Simulation summary

We ran r2SCAN ΔSCF on an Al_Ge-Sb_Ge pair in rutile germanium(IV) oxide (#136) (charge 0, atom: Al with 6 O at 1.85 to 1.92 Å, part of the defect) (remark: such values missed their lab check, which had only other elements) and found that its core-level Al 2p binding-energy shift (relative to Al on Ge's site at charge -1) is 0.39 eV, its initial-state part of the Al 2p shift (relative to Al on Ge's site at charge -1) is 0.39 eV and its final-state (screening) part of the Al 2p shift (relative to Al on Ge's site at charge -1) is 0.00 eV.
When a W atom (bonded to 4 N, and to 2 Si of the surface) of intact adsorbed W(NtBu)2(NMe2)2 on bare TiSi2 (001) substrate (C54 phase) (adsorbed at an areal density of 0.64/nm²) is calculated with r2SCAN on r2SCAN+rVV10 geometries (remark: the thin slab distorts; the surface is metastable, as it has a lower form; partly dissociated, with a bond stretched by over 18%; a bond of the surface opens), the Bader charge of W (ground state) is 1.78 e, the Bader charge of W (with the core hole, counting its charge) is 1.33 e and the adsorbate's gain of Bader electrons with the core hole (which overstates the charge transfer) is 1.13.
When F diffusion into the Si-terminated IrSi(011) surface (axis order b < a < c, 1.3 nm⁻² of F, most stable site (depth ≤ 2.15 Å) to most stable site (depth 2.15–4.3 Å)) is calculated with rev-vdW-DF2 + harmonic transition-state theory (remark: not checked against measurements; a host atom moved far off its site; a whole plane shifted sideways, so it may depend on the slab's size), the log10 of the rate constant in s⁻¹ (200 °C) is 2.4, the log10 of the rate constant in s⁻¹ (300 °C) is 4.2 and the log10 of the rate constant in s⁻¹ (400 °C) is 5.4.
We ran r2SCAN+rVV10 on the Ge_Al defect in tetragonal ordered AlSb0.5As0.5 (#115) (ordered phase of the alloy) (remark: this charge state isn't settled) and found that its distance from the Ge atom to its nearest neighbour, As (charge 0) is 2.59 Å and its displacement of the Ge atom from the lattice site (charge 0) is 0.07 Å.
When the encounter complex in the gas-phase protolytic reaction of WO2Cl2 with CH3SH yielding WO2(CH3S)Cl and HCl (total electron spin 0) is calculated with ωB97X-D3(BJ), the entropy at 298 K and 1 bar relative to the separated reactants is -161.8 J/(mol K) and the total Hirshfeld charge on the first reactant's atoms is -0.33 e.
We ran r2SCAN+rVV10 on the etch step *Zr + *OH + HF(g) + HF(g) → *Zr-F + HF(g) + H2O(g) (HF turning OH into H2O, with a second HF as the proton's relay) on monoclinic ZrO2(001) carrying 7.5 bridging OH groups per nm² (1.07 nm² surface cell) (remark: not checked against measurements; a better way to the gas may need less) and found that its desorption energy of both gaseous products is 2.04 eV.
We ran r2SCAN on HSE06 geometries on F on O's site next to a vacancy of Zr in ZrSiO4 (I41/amd) (charge 0, spin 1/2, about C1 symmetry, nucleus: O with 1 Si at 1.69 Å and 1 Zr at 2.41 Å, with the most spin) (remark: this charge is never the stable one; in a test radical the isotropic part was over 25% off the all-electron value) and found that its isotropic ¹⁷O hyperfine coupling a is -89.0 MHz and its axial ¹⁷O hyperfine coupling b (A∥ = a + 2b) is -123 MHz.
We ran RPBE//r2SCAN+rVV10 on the removal of one surface atom as SiBr2(g) on HBr/Si(111)-(2×2) (adatoms plus rest atoms) at 5.9 HBr nm⁻², from the clean surface (1.53 nm² surface cell) (remark: not checked against measurements; a rebuilt layer, which a real surface needn't reach; an upper bound) and found that its removal energy (at the easiest site found, with any ligands taken from the surface) is 0.70 eV.
When an Al_Hf-Y_Hf pair in ordered Hf0.5Zr0.5O2 (#7) (polar orthorhombic phase, Hf and Zr in alternate (001) planes, charge -1, spin 1/2, about C1 symmetry, nucleus: O with 1 Al at 1.99 Å, 1 Hf at 2.06 Å, 1 Zr at 2.21 Å and 1 O at 2.29 Å, 2.29 Å from the atom with the most spin) is calculated with HSE06 hybrid DFT (remark: this charge is never the stable one), the net p spin on the atom (in its PAW sphere) is 0.214 electrons.
When the Ge_La defect in A-lanthanum sesquioxide (spin-polarized, total moment 0 μB at charge state +1 and 1 μB at charge state 0) is calculated with DD-r2SCAN (remark: one charge is never the lowest (negative U); the host also self-traps holes; such values missed their lab check), the vertical emission energy if radiative (hole capture at charge 0) is 2.46 eV.
We ran LC-ωPBE-D3(BJ)/SMD//B3LYP-D4 on the aqueous cleavage of the Ga-O bond of Ga(OH)2(H2O)-OSn(OH)3 (a cluster model of an oxide of In, Ga, Zn or Sn, such as IGZO or ITO) by H2O2 (keeping its O-O bond) (3 additional explicit water molecules, 1 M etchant, direct pathway without an adduct, not the lowest path found) (remark: this method missed its lab check; the metal has fewer neighbors than in many solids, so may react far more easily than its film; the metal may hold too few waters; ωB97M-V's barriers on metals are below measured ones; forms with a further bridge, which can be much lower, were left out) and found that its Gibbs energy barrier at 25 °C (largest rise from the reactants or any minimum reached first) is 47.4 kJ/mol.
We ran optB88-vdW//rev-vdW-DF2 on the reaction H2* → 2 H* on Si-terminated Mo3Si(110) precovered with 8.9 Cl per nm² (surface cell area 1.35 nm²) (remark: the same calculation in rev-vdW-DF2 missed its lab check on clean surfaces' barriers; the saddle has no imaginary mode on a rigid slab; the saddle is mainly another motion than the bond's breaking) and found that its activation barrier from the adsorbed reactant is 0.60 eV, its reverse activation barrier from the separately adsorbed products is 0.81 eV and its energy of the transition state relative to the gas-phase reactant is 0.53 eV.